DFT results

| compound | space group | case | theory | result |
|---|---|---|---|---|
| Fe$_{2}$IrCo$_{2}$NiGa$_{2}$ | P$\bar{4}$m2 | - | GGA-PBEsol | lattice parameter a 3.815 Å; lattice parameter c 6.518 Å |
| Ti$_{9}$NbZn$_{2}$ | P4/mmm | - | GGA-PBEsol | density of states N(E) averaged over approximately E$_{F}$ ± 0.4 eV 1.306 states/eV per atom |
| Cs$_{2}$ScAgF$_{6}$ | Fm$\bar{3}$m | (110) facet, film thickness 12.6 Å | r2SCAN+rVV10 | surface energy γ 0.49 J m⁻² |
| Sr$_{2}$TaNbN$_{2}$O$_{4}$ | I4 | - | r2SCAN meta-GGA | enthalpy of formation -2.63 eV atom⁻¹ |
| Mn$_{2}$FeCoAl$_{2}$ | P4mm | - | MACE-MPA-0 (machine-learned potential) | Θ$_{D}$ (elastic) 535.5 K |
| LaFI$_{2}$ | - | Y atom occupying a La lattice site in a sheet, 1/9 substitution | optB88-vdW | substitution energy E$_{sub}$ 0.49 eV |
| TaWCo$_{4}$ | P6$_{3}$mc | (10$\bar{1}$0) facet, film thickness 8.1 Å | EAM (force field) | surface energy γ 2.47 J m⁻² |
| CoPd$_{3}$PtNi$_{4}$ | Fmm2 | - | EAM (force field) | B$_{0}$ 180 GPa |